Calculated properties

amorphous ternary oxide containing gallium and zinc in a mole ratio of 1 to 5, O atom (bonded to 4 Zn; 3.04 Å from the defect) at an O vacancy holding one H (charge -1; as H on metal; the missing O was bonded to 4 Zn; nearest metals Zn at 1.6 Å, Zn at 1.7 Å, Zn at 1.7 Å, Zn at 2.2 Å and Zn at 3.5 Å) by r2SCAN (remark: such values missed their lab check; a learned potential made the glass; metals trap two of the electrons, and in HSE06 such forms are almost never as stable as charge +1) → nuclear quadrupole coupling constant C_Q of ¹⁷O -1.91 MHz, EFG tensor asymmetry 0.50
monoclinic hafnium dioxide, yttrium replacing hafnium complexed with zirconium replacing hafnium (Y_Hf–Zr_Hf), charge +1, spin 1, about C1 symmetry, nucleus: Hf with 7 O at 2.08 to 2.15 Å, 2.15 Å from the atom with the most spin by DD-PBE0 on HSE06 geometries → N↑ − N↓ in the atom's Voronoi cell -0.030 electrons
sapphire (aluminium oxide), carbon replacing oxygen complexed with zirconium replacing aluminum (C_O–Zr_Al), q = +1 by r2SCAN → QTAIM charge of a single O atom 2.5 Å away from the defect centre -1.57 e, QTAIM charge of a single Al atom 2.7 Å away from the defect centre 2.47 e, QTAIM charge of a single O atom 2.8 Å away from the defect centre -1.67 e, QTAIM charge of a single O atom 2.9 Å away from the defect centre -1.67 e, QTAIM charge of a single Al atom 3.0 Å away from the defect centre 2.51 e, QTAIM charge of a single O atom 3.1 Å away from the defect centre -1.57 e
MgZnO2(Pmc21):In_Mg 6.25%, 1.3×10²¹ cm⁻³, ordered-alloy model without spin-orbit coupling, periodic arrangement of neutral dopant atoms, undoped bulk r2SCAN cell dimensions by r2SCAN (remark: not checked against measurements; the Fermi level is uncertain) → Fermi energy measured from the bottom of the conduction band 0.976 eV
rearranged form of bare β-Si3N4(0001), one impact of a neutral 25 eV Cl atom, incident along the normal, on a line that passes 1.78 Å from N 0.8 Å below the top and 0.46 Å from Si 1.9 Å below the top, slab at 0 K by r²SCAN molecular dynamics (remark: one trajectory, not a mean) → final kinetic energy of the remaining atoms after 638 fs 1.21 eV, rise in the system's potential energy when the run ends at 638 fs -0.03 eV, cumulative energy removed by heat-bath damping at the end of the run (t = 638 fs) 23.73 eV
Cu in Fm-3m, ordered alloy with S on 1 of 16 Cu sites, neutral Cu15S cell of symmetry Im-3m by RPBE → average lattice parameter a referred to the host unit cell 3.696 Å
molybdenum monophosphide (MoP) in P-6m2, (0001) facet, WC-type structure, 15.9 Å slab, cut between atomic planes 1.59 Å apart, with P outermost on one side and Mo on the other, reconstructed in a cell of 6.47 × 6.47 Å at 60°, on the side cut with Mo outermost, for the P atom 0.02 Å below the outermost atom by r2SCAN → Bader charge -0.74 e, closest P-Mo contact 2.386 Å
the aqueous oxidation of the Si-H bond of Si(SiH3)3-H (a cluster model of silicon) by H2O2, 1 further explicit water, etchant at 1 mol/L, multistep oxidation by DLPNO-CCSD(T)/CBS//B3LYP-D4 plus ωB97M-V/SMD solvation (remark: this method missed its lab check) → free energy of activation ΔG_act (25 °C, max. rise from reactants or any prior minimum) 165.5 kJ mol⁻¹, decadic logarithm of the Eyring–Polanyi rate per bond in s⁻¹ at 25 °C with etchant at 1 mol dm⁻³ -16.2